Calculated properties

Within r2SCAN + T-matrix and Boltzmann transport, Sc replacing C in beta-silicon carbide (charge state +3, Sc relaxed off-center, resembling an interstitial–vacancy pair, free-carrier scattering neglected) (remark: this method missed its lab check on dopants that give free carriers; the defect's scattering is probably a little low; rough, as it's largely extrapolated to long waves; rough, as an atom is too loosely held to be harmonic) is found to have a κ_L at 300 K with 1 × 10²¹ defects/cm³ of 33.5 W/m-K.